DFT results

Pt6ZnSb (Fm-3m, No. 225) / HISS / density of states within about 0.4 eV of the Fermi level 0.413 states/eV per atom
HfZrCoNi (Amm2, No. 38), (110) slab, 3.8 Å thick / GGA-PBEsol / work function 3.93 eV
MgHg2STeSe (P1, No. 1) / DFT-LDA (remark: doubtful: it includes the strain energy of another functional's geometry) / energy of mixing from MgHg2STe2 and MgHg2SSe2 in the Cm structure -10.29 meV/atom
Sr2PdAg3Sb4 (P-4m2), neutral Ag-on-Sb antisite (site 3 of 3), 40-atom cell / HSE / density of states within about 0.4 eV of the Fermi level 0.301 states/eV per atom